Calculated properties

We ran r2SCAN on Na3RbAg2Bi2 in Pm, No. 6 and found that its enthalpy of formation is -0.34 eV/atom.